## hydrogen adatom on the Ir(111) surface precovered with 2.5 hfac per nm², 1.61 nm² cell, hfac: hexafluoroacetylacetonate
rev-vdW-DF2 results
total net Bader charge summed over the adsorbate atoms: -0.04 e
Δφ on adsorption: 0.00 eV
upper end of the adsorbate's harmonic vibrational spectrum: 2164 1/cm

## N2H4/Ru(10-15) with 1.8 EtCp nm⁻² preadsorbed, periodic surface cell of 1.69 square nanometres
rev-vdW-DF2 results
total net Bader charge summed over the adsorbate atoms: 0.11 e
Δφ on adsorption: -0.41 eV
upper end of the adsorbate's harmonic vibrational spectrum: 3402 1/cm

## Rh(cyclo[C(CH2)CHCHCHCH]) adsorbate on O-covered Rh(211) at 5.6 O atoms per nm², periodic surface cell of 1.07 square nanometres
rev-vdW-DF2 results
remark: the search may have missed a lower arrangement of the layer
total net Bader charge summed over the adsorbate atoms: 0.31 e
Δφ on adsorption: -1.09 eV
upper end of the adsorbate's harmonic vibrational spectrum: 3158 1/cm